First-principles data

formula; case; functional; bond angle Si-O-Ge [degrees]
zinc-blende SiGe; complex of a P-on-Ge substitution and an interstitial O atom, an ordered alloy, charge +1, Cs symmetry, atom: the defect's O, with 1 Si and 1 Ge as neighbours; r2SCAN; 142